DFT results

RbNaHfF6 (space group Pna21) by r2SCAN, of the electrons alone, at long wavelengths -> real part of the refractive index 1.400, optical anisotropy Δn 0.013
K4H2Cl (space group R-3m, No. 166) by r2SCAN+rVV10 -> density ρ 1.49 g/cm³, decomposition energy ΔE_d (compound minus competing phases) 43 meV/atom, crystal binding energy relative to isolated atoms 2.17 eV/atom, density of states at the Fermi energy 0.12 per eV per atom
CuScSe2 (space group P3m1) by r2SCAN, for one domain at 0 K -> magnitude of the longitudinal piezoelectric coefficient d_33 along c 0.6 pC/N
LiAg2VO4 (space group I-42m, No. 121) by HSE06 -> computed direct band gap 3.18 eV